DFT-PBEsol run on cubic rhodium metal in Fm-3m, #225, substitutional Nb (Rh site) at the 1/2⟨110⟩ dislocation of 60° character, 1/2⟨110⟩(111) slip system, dislocation line along ⟨110⟩, one defect every 8.0 Å along the dislocation finished: distance between Nb and its closest neighboring atom in the bulk = 2.65 Å, Löwdin atomic charge on Nb (bulk) = 0.25 e
DFT-PBEsol run on cubic molybdenum in Im-3m, #229, Nb solute substituting for Mo at the screw dislocation with Burgers vector 1/2⟨111⟩, Burgers vector b = 1/2⟨111⟩, ξ = ⟨111⟩, linear defect density of 1 per 8.1 Å finished: distance between Nb and its closest neighboring atom in the bulk = 2.73 Å, Löwdin atomic charge on Nb (bulk) = 0.05 e
DFT-PBEsol run on cubic gold in Fm-3m, #225, substitutional Nb (Au site) at the 1/2⟨110⟩ dislocation of 60° character, 1/2⟨110⟩(111) slip system, dislocation line along ⟨110⟩, one defect every 8.7 Å along the dislocation finished: Nb nearest-neighbour distance at the dislocation core = 2.76 Å, Löwdin charge on Nb at the dislocation core = -0.12 e, core-centre distance of the minimum-energy site = 0.6 Å, Voronoi excess volume of its most favourable core site before segregation = -0.9 %